O vacancy near the interface of SiO2 on Si3N4, site in the amorphous SiO2 film, 4.1 Å off interface 2, CN = 2 (Si) | DFT-r2SCAN (remark: one site in one model; a metastable level in HSE06; not converged with the cell's size; the same calculation in HSE06 missed its lab check) | transition level above valence band of amorphous Si3N4 (0/-1) 1.15 eV